First-principles data

At the DFT (r2SCAN) level, Mg2Zn2SSe3 in R3m shows a calculated density of 3.947 g/cm^3, an average nearest-neighbor distance ⟨d_NN⟩ of 2.464 Å, a unit-cell parameter a of 4.045 Å, a unit cell dimension c of 39.93 Å and a ⟨d_NN⟩ (Mg site, 4-fold coordination) of 2.520 Å. Experiment gives unstrained Li2O (Fm-3m) a density of 2.02 g/cm³. According to DFT-PBEsol, α-Li2O (-0.5% [001] uniaxial strain) has a calculated density of 2.067 g/cm^3, an average nearest-neighbor distance ⟨d_NN⟩ of 1.983 Å, a shortest Li nearest-neighbour distance of 1.983 Å, a longest center-to-vertex distance in the Li coordination polyhedron of 1.983 Å and an average strain perpendicular to the loading direction of 0.048 %.